{"formula": "monoclinic ZrO2", "sg": "P21/c", "case": "F on O's site next to interstitial F, charge -1, spin 1/2, on the O site with 3 Zr at a mean 2.09 Å, about C1 symmetry, nucleus: Zr with 6 O at 2.03 to 2.30 Å and 1 F at 2.34 Å, 3.42 Å from the atom with the most spin", "xc": "PBEsol on HSE06 geometries", "remark": "hardly checked against measurements for such a metal; much of the isotropic part may be the PAW potential's error; the isotropic part is numerically unsure by about 3 MHz; the orbital term is left out, and may be large; the isotropic part lacks core polarization", "⁹¹Zr isotropic hyperfine coupling constant [MHz]": 7.91}
{"formula": "HfZrO4 (HZO)", "sg": "Pc", "case": "substitutional gold on the hafnium site (Au_Hf), polar orthorhombic phase, Hf and Zr in alternate (001) planes, charge -2, spin 1/2, about C1 symmetry, nucleus: Zr with 7 O at 2.05 to 2.23 Å, 3.44 Å from the atom with the most spin", "xc": "DD-PBE0 on HSE06 geometries", "remark": "hardly checked against measurements for such a metal; the isotropic part is numerically unsure by about 3 MHz; the isotropic part lacks core polarization", "⁹¹Zr isotropic hyperfine coupling constant [MHz]": 2.75}